Computed values

SrAg4AsBi [R3m], on the lattice of SrAg4SbBi; WC; electronic density of states near the Fermi level (within about 0.2 eV) 0.174 states/eV per atom
PtReSe2Te2 [Pm]; vdW-DF-cx; electronic density of states near the Fermi level (within about 0.2 eV) 0.555 states/eV per atom